First-principles data

BiSbSeTe2, sheet by r²SCAN → theoretical band gap 0.98 eV
LaGa2 (P6/mmm), neutral O interstitial, 24-atom cell by r²SCAN+D4 → average DOS within approximately ±0.4 eV of the Fermi level 0.418 states/eV per atom
TiSi3O8 (P3m1) by rigid-ion Morse (force field) → mean atomic volume 18.5 Å³ per atom
C (R-3m, rhombohedral), substitutional Ga impurity, 1-in-32 doping, with +0.5% equibiaxial strain parallel to (111) by mBJ (remark: doubtful) → cell spin magnetic moment 0.356 μB, highest spin magnetic moment among all atomic sites 0.056 μB